Compound  Space group  Theory  Colour CIELAB (L*)  Colour CIELAB (a*)  Colour CIELAB (b*)  Colour CIELAB (C*)
Fe4MnVSi2  R-3m  r2SCAN  80  1  -4  4
FeBa2O4  I4/mmm  r2SCAN+U  52  1  -1  2
Rh2Y2Sb  Immm  r2SCAN  74  -3  0.00  3
CaMg2In4  I4/mmm  r2SCAN  87  0.00  -1  1